First-principles data

formula & case & theory & remark & activation barrier from the separately adsorbed reactants [eV] \\
\hline
reaction Ru(C$_2$H$_5$)* + O* → Ru(CH$_3$CH)* + OH* on the Ru(10$\bar{1}$1) surface & - & optB88-vdW//rev-vdW-DF2 & the same calculation in rev-vdW-DF2 missed its lab check; the barrier may be too low, as DFT didn't follow the whole path & 1.53 \\
cyclo[CH(O)CH$_2$CH$_2$CHCHCH$_2$CH$_2$CH](ads) + O(ads) → cyclo[CCH$_2$CH$_2$CHCH(O)CH$_2$CH$_2$CH](ads) + OH(ads) on Ir(211) & - & rev-vdW-DF2 & this method missed its lab check; a lower path, on which other bonds change too, may exist & 1.79 \\
reaction Mo(EtCp)2* + O* → Mo(EtCp)* + cyclo[C(CH2CH3)(O)CHCHCHCH]* on Mo(110) & - & r2SCAN+rVV10//rev-vdW-DF2 & the same calculation in rev-vdW-DF2 missed its lab check; the saddle is only one stage's, and another may be higher; a lower path, on which other bonds change too, may exist; DFT didn't follow the whole path & 3.04 \\
reaction of Ti(N(CH$_3$)$_2$)(NH)* with H* to form Ti(NH)* and HN(CH$_3$)$_2$* on N/Ti-terminated TiN(100) & - & r2SCAN+rVV10//rev-vdW-DF2 & the same calculation in rev-vdW-DF2 missed its lab check; the saddle is only one stage's, and another may be higher; DFT didn't follow the whole path & 1.73 \\
the reaction cod* + O* → cyclo[CH2CH2CHCHCH2CHCHCH]* + OH* on Rh(111) & cod: 1,5-cyclooctadiene & optB88-vdW//rev-vdW-DF2 & the same calculation in rev-vdW-DF2 missed its lab check & 1.12 \\